At the scalar-relativistic LDA level, an isolated system of one neutral magnesium atom and one neutral chlorine atom (lowest-energy state found, with respect to the isolated atoms) (remark: not checked against measurements) shows a potential energy of interaction with the atoms 0.9 Å apart of 79.14 eV, a potential energy of interaction with the atoms 1 Å apart of 54.64 eV, a potential energy of interaction with the atoms 1.1 Å apart of 37.90 eV, a potential energy of interaction with the atoms 1.2 Å apart of 25.49 eV, a potential energy of interaction with the atoms 1.3 Å apart of 16.15 eV and a potential energy of interaction with the atoms 1.4 Å apart of 9.332 eV.
At the B2GP-PLYP-D3(BJ)//ωB97X-D3(BJ) level, the gas-phase dissociation TiH(NHMe)3 → Ti(NHMe)3 + H (remark: not checked against measurements) shows a bond dissociation energy (BDE) at 0 K of 2.81 eV.
According to HISS + transition-state theory with r²SCAN prefactors, an O vacancy in amorphous Ga-Zn oxide (Ga:Zn = 2:1) (168-atom sample no. 2) (remark: a learned potential made the glass; not checked against measurements) has a log10 of the defect diffusion coefficient in cm²/s at 100 °C, with the Fermi level at the CBM and trapping at charge 0 of -40.5, a log10 of the defect diffusion coefficient in cm²/s at 200 °C, with the Fermi level at the CBM and trapping at charge 0 of -31.8, a log10 of the defect diffusion coefficient in cm²/s at 300 °C, with the Fermi level at the CBM and trapping at charge 0 of -26.2 and a log10 of the defect diffusion coefficient in cm²/s at 400 °C, with the Fermi level at the CBM and trapping at charge 0 of -22.2.
According to ωB97X-D3(BJ), gaseous TiCl(NH2)2⁻ (triplet, anion of: diamidochlorotitanium) (remark: a ground state's spin is unsure) has a Ti–Cl interatomic distance of 2.397 Å, a distance from central Ti to ligand N of 2.006 Å, a minimum Cl-Ti-N angle of 118 °, a maximum Cl-Ti-N angle of 126 ° and a N–Ti–N interatomic angle of 116 °.
According to harmonic transition-state theory on RPBE//rev-vdW-DF2, the decomposition of the TaCl adsorbate to Ta and Cl adatoms on silicon-terminated TaSi2(10-12) has a log10 of the forward rate constant in s⁻¹ at 200 °C of -7.0, a log10 of the forward rate constant in s⁻¹ at 300 °C of -3.6, a log10 of the forward rate constant in s⁻¹ at 400 °C of -1.3 and a log10 of the reverse reaction rate per site in s⁻¹ at unit coverages and 300 °C of 9.8.
At the DD-PBE0 on HSE06 geometries level, a vacancy of Si next to interstitial F in 4H-SiC (P63mc) (4H polytype, charge -1, spin 1, on the hexagonal site of Si, about Cs symmetry, nucleus: F with 1 C at 1.43 Å, part of the defect, 2.41 Å from the atom with the most spin) shows an a_iso(¹⁹F) of -72.2 MHz, an anisotropic hf coupling A_aniso of ¹⁹F (A∥ = A_iso + 2A_aniso) of -33.0 MHz and a Voronoi atomic spin population ρ of 0.083 electrons.
At the r²SCAN+rVV10 level, the band of the antisymmetric Si-C stretch of CH3 bonded to Si (mixed with the rock of CH3 bonded to Si; one mode per cell) at the reacting site after the step O-H* + SiMe3(NMe2) → O-SiMe3* + HNMe2 on OH-terminated monoclinic HfO2(001) (7.6 bridging OH nm⁻²) (supercell cross-section 1.1 nm²) (remark: such values missed their lab check in r2SCAN+rVV10; the product may have lower forms) shows a wave number (harmonic) of 686 cm⁻¹ and a harmonic freq. (deuterated, H → D) of 577 cm⁻¹.
According to HSE06 on r²SCAN geometries, an O atom (neighbours In at 2.03 Å (which has 4 O), In at 2.15 Å (5 O), In at 2.26 Å (6 O); 2.08 Å from the defect) at an O vacancy holding one H (charge 0; as H on metal; the missing O was bonded to 3 In and 1 Zn; nearest metals Zn at 2.1 Å, In at 2.1 Å, In at 2.2 Å, In at 2.4 Å and In at 3.4 Å) in amorphous indium-zinc oxide (5:1 In:Zn) (remark: a learned potential made the glass; it may ionize in a larger cell; this form is never the stable one in HSE06) has a s-orbital spin population in the atom's PAW sphere of 0.005 electrons and a spin-up minus spin-down p occupancy of the atom's PAW sphere of 0.067 electrons.
At the r²SCAN-D4//rev-vdW-DF2 level, solid In2(C2H6NO)2(Me)4 (C2H6NO has SMILES CN(C)[O-]) (hypothetical P21/c molecular crystal with 2 formula units in the primitive cell, packing taken from the Ga analog) (remark: the same calculation in rev-vdW-DF2 missed its lab check on differences between like compounds; melting and decomposition are ignored; this method overstates metal-organics' vapor pressures, on average over tenfold; the real compound may be bridged, and far less volatile) shows a decadic logarithm of the saturation pressure p_sat in Pa at 25 °C of 0.2, a decadic logarithm of the saturation pressure p_sat in Pa at 75 °C of 2.6, a decadic logarithm of the saturation pressure p_sat in Pa at 125 °C of 4.4 and a sublimation temperature at 1 Torr vapor pressure of 336 K.
At the ωB97M-V//ωB97X-D3(BJ) level, O loss from SeOBr⁺ to give SeBr⁺ in the gas phase (remark: not checked against measurements) shows a dissociation energy at 0 K of 3.46 eV.
According to DFT (LDA), t-phase Hf0.5Zr0.5O2 (space group P42/nmc) (in-plane cell vectors of the polar phase's (011) plane scaled by -3% biaxial strain, own orientation of lowest energy, one special quasi-random Hf16Zr16O64 cell) (remark: not checked against measurements; the tetragonal cell is distorted, and is tetragonal only on average) has an average high-frequency dielectric constant ε∞ of 5.08.
According to r²SCAN+rVV10, Hf0.5Zr0.5O2 (polar orthorhombic Pca2₁) doped with Yb on 6.25% of the cation sublattice and charge-balanced by vacancies on 1.56% of O sites (fully relaxed, one Hf15Zr15Yb2O63 SQS, lowest unconstrained polarization switching pathway found for 32 f.u.) (remark: not checked against measurements) has an energy barrier for polarization reversal of 40.5 meV per formula unit.